Within rigid-ion Morse (force field), alpha-PbO2-type GeO2 (space group No. 60) (+0.75% biaxial strain in the (001) plane) is found to have an energy relative to the unstrained cell of 1.436 meV/atom and a mean in-plane stress, positive in tension of 3.250 GPa.
Within DFT-r2SCAN, K2TlTaSe4 (space group No. 121) (-2.4% biaxial strain in the (001) plane) (remark: without LO-TO splitting) is found to have a top optical phonon of 272 cm-1.